First-principles data

According to HSE06, As substituting for Se (next to 1 Cu and 1 Nb) in KCu2NbSe4 [Pm] (1 in 16) has a calculated widest band gap in the vicinity of the Fermi level of 1.156 eV, a calculated E_LUMO − E_HOMO of 0.954 eV, a M_tot per cell of 1 μ_B and a maximum local spin moment of 0.327 μ_B.

At the r2SCAN level, the (010) surface of Sc3SbSe2 [C2/c] (11.7 Å film) shows a near-Fermi-level density of states (DOS, window half-width ≈ 0.2 eV) of 0.634 states/eV per atom.